Compound & Symmetry & System & Theory & Remark & Result \\
\hline
Bi2Te2O7 & C2/m & -2% uniaxial strain along [100] & DFT-PBEsol & - & lowest optical phonon frequency at Γ (imaginary shown as negative) -76.65 cm⁻¹; ε∞ (isotropic average) 5.397; static refractive index n(0) averaged over directions 2.323 \\
CoC2N2SeS & Cm & - & r²SCAN+rVV10 & without LO-TO splitting & top zone-centre optical mode 2172 cm⁻¹ \\
Pb4MgS3Se2 & I4mm, no. 107 & - & DFT (LDA) & - & average electron effective mass 0.18 m₀ \\
Bi2S2Se & Immm & - & DFT-r2SCAN & - & lattice parameter a 4.106 Å; lattice parameter b 5.561 Å; c 13.21 Å; crystal density 6.179 g/cm^3; average nearest-neighbor distance ⟨dNN⟩ 2.828 Å \\
Ba2SrMg & P4/mmm, no. 123 & - & DFT-HSE06 & - & density of states within about 0.2 eV of the Fermi energy 1.091 states/eV per atom; mean Fermi speed 2.209 10⁵ m/s \\
alpha-Sn & Fd-3m & -2.4% biaxial strain in the (001) plane & GFN1-xTB (tight binding) & - & energy relative to the unstrained structure 7.216 meV per atom; average in-plane stress (tensile positive) -1.392 GPa \\
BAl2N3 & Cc & +2% biaxial strain in the (100) plane & PET-MAD-S 1.6 (machine-learned potential) & - & volume 9.0 A^3/atom \\
Na3Sr3Zn3BiAs2 & Imm2, no. 44 & - & DFT-r2SCAN & - & formation energy per atom -0.53 eV per atom \\
Cs2K2BeAs2 & R-3m, no. 166 & - & DFT-PBEsol & - & C13 8.30 GPa; C33 34.76 GPa; C44 2.41 GPa; VRH Poisson's ratio 0.351 \\
ordered Sn0.25Ge0.5Si0.25Te2 & P-4, no. 81 & - & DFT-HSE06 & doubtful: it relaxed to a cell whose proportions differ from the given one's by over 8% & formation energy per atom -0.09 eV per atom \\
Sc2FeRuIn2 & Amm2 & +3.6% uniaxial strain along [100] & DFT-PBEsol & - & energy relative to the unstrained structure 10.97 meV per atom; stress along the uniaxial loading direction (positive for tension) 5.650 GPa \\
Bi2S3 (bismuth sulfide) & R-3c, no. 167 & +1.6% uniaxial strain along [0001] & DFT-HSE06 & - & average transverse strain -0.676 % \\
Sb4Se3 & R-3m, no. 166 & at 2 GPa & rVV10 & without LO-TO splitting & top zone-centre optical mode 185 cm⁻¹ \\
KAuS2 & P4/mbm, no. 127 & - & DFT-r2SCAN & - & lowest optical phonon frequency at Γ (imaginary shown as negative) 24.64 cm⁻¹; mean phonon thermal conductivity κph at a temperature of 300 K 4.224 W m⁻¹ K⁻¹; in-plane (⊥ c) lattice thermal conductivity at 300 K 0.996 W m⁻¹ K⁻¹; c-axis lattice thermal conductivity at 300 K 10.68 W m⁻¹ K⁻¹; average lattice thermal conductivity of the isotopically pure crystal at 300 K 4.270 W m⁻¹ K⁻¹ \\
Li2TaBiO6 & R3 & +1% biaxial strain in the (0001) plane & DFT-r2SCAN & - & lattice parameter a 5.264 Å; c 13.92 Å; crystal density 7.455 g/cm^3; average nearest-neighbor distance ⟨dNN⟩ 1.984 Å; minimum distance from Ta to its nearest neighbors 1.944 Å; longest center-to-vertex distance in the Ta coordination polyhedron 2.037 Å \\
MgZn2Te3 & C222_1, no. 20 & on the lattice of CdZn2Te3 & DFT-r2SCAN & - & calculated min. direct gap 2.039 eV \\